DFT results

α-quartz silica, Pd substituting for Si, total magnetization (μB): 0 for q = -2, 1 for q = -3 by DFT (r2SCAN) (remark: a lower electronic state was found; an unsure charge correction; one charge would lose its carrier to a band; a lower state was found; such values missed their lab check) → relaxation energy in charge state -2, from the equilibrium geometry of charge state -3 2.60 eV
scandium trialuminide (space group Pm-3m), freestanding (111) thin film (t = 0.47 nm), thickness of 2 atomic planes by PBEsol on rescaled r2SCAN geometries (remark: not checked against measurements) → energy ΔE above the bulk crystalline phase (T = 0 K) 0.657 eV per atom, excess energy per unit nominal surface area at 0 K 1.47 J/m²